DFT results

Within r2SCAN+U+rVV10, V3SeI3Br4 (P1) is found to have a field gradient Vzz (Se) of -8.76 ×10²¹ V/m² and a field gradient's asymmetry (Se) of 0.85. Ti2Fe2Ir2InGa (P-4m2) was studied in r²SCAN, where its field gradient Vzz (Fe) equals -5.16 ×10²¹ V/m², its field gradient's asymmetry (Fe) equals 0.13, its field gradient Vzz (In) equals 0.94 ×10²¹ V/m², its field gradient's asymmetry (In) equals 0.00, its quadrupole coupling size (In) equals 17.6 MHz and its highest NQR line (In) equals 2.94 MHz. Within r²SCAN, monoclinic Sr2PdIn3 (#8) is found to have a calculated band gap of 0.00 eV. Within r2SCAN+rVV10, Pu2OSeBr2 (Pmc21) is found to have an energy of formation of -2.35 eV per atom. monoclinic LaGa2Al3 (#12) was studied in r²SCAN, where its states at the Fermi level per eV per atom of its element (La 5d) equals 0.57, its states at the Fermi level per eV per atom of its element (La 4f) equals 0.11, its states at the Fermi level per eV per atom of its element (Ga 4s) equals 0.046, its states at the Fermi level per eV per atom of its element (Ga 4p) equals 0.21 and its states at the Fermi level per eV per atom of its element (Al 3p) equals 0.22. Within r2SCAN shifted to the HSE06 gap, AgBi2InS5 (Cmc21) is found to have a refractive index at 589 nm (along a) of 3.43, a refractive index at 589 nm (along b) of 3.37 and a refractive index at 589 nm (along c) of 3.24. trigonal AgScS2 (#156) was studied in r²SCAN, where its electron density of states mass equals 2.7 m_e, its effective density of conduction states at 300 K equals 1.1e+20 per cm³, its distance to the next conduction band equals 1.26 eV, its hole mass equals 0.64 m_e, its hole density of states mass equals 1.3 m_e and its effective density of valence states at 300 K equals 3.7e+19 per cm³. orthorhombic C8H20BNaO4 (#18) was studied in r2SCAN+rVV10, where its bulk modulus equals 10 GPa. Within r²SCAN, tetragonal ordered Sr3Ga0.5Al0.5 (#139) is found to have an electrons per atom (filled shells, Ga 4s) of 1.8, a band centre from the Fermi level (filled shells, Ga 4s) of -5.70 eV, an electrons per atom (filled shells, Ga 4p) of 3.0, a band centre from the Fermi level (filled shells, Ga 4p) of -1.11 eV, an electrons per atom (filled shells, Al 3p) of 3.0 and a band centre from the Fermi level (filled shells, Al 3p) of -1.11 eV. Cu2U3O8(CO3)2(OH)2·4H2O (P-1) was studied in r2SCAN+U+rVV10, where its field gradient Vzz (Cu) equals -17.7 ×10²¹ V/m², its field gradient's asymmetry (Cu) equals 0.13, its quadrupole coupling size (Cu) equals 93.9 MHz, its highest NQR line (Cu) equals 47.1 MHz, its field gradient Vzz (C) equals 2.63 ×10²¹ V/m² and its field gradient's asymmetry (C) equals 0.21. cubic Y3Co8 (#229) was studied in r²SCAN, where its calculated band gap equals 0.00 eV. orthorhombic Sr2MnMoN4 (#59) was studied in r²SCAN, where its distance to the next valence band of its spin equals 0.49 eV. Ni2MnSbO6 (P1) was studied in r2SCAN+U, where its volume equals 10.5 Å³ per atom. Within r²SCAN, hexagonal AmReH9 (#194) is found to have a mean Bader charge (Am) of 1.60 e, a mean Bader charge (Re) of 1.24 e and a mean Bader charge (H) of -0.32 e. Cu2NiGeS4 (C2) was studied in r²SCAN, where its shear modulus equals 36.2 GPa, its Young's modulus equals 94.8 GPa, its Poisson ratio equals 0.31, its density equals 4.48 g/cm³, its hydrostatic bulk modulus equals 83.4 GPa and its universal anisotropy index equals 0.83. monoclinic Fe3Co2Pt4 (#12) was studied in r²SCAN, where its shear modulus equals 79.1 GPa, its Young's modulus equals 211 GPa, its Poisson ratio equals 0.34, its density equals 14.6 g/cm³, its hydrostatic bulk modulus equals 215 GPa and its universal anisotropy index equals 1.5.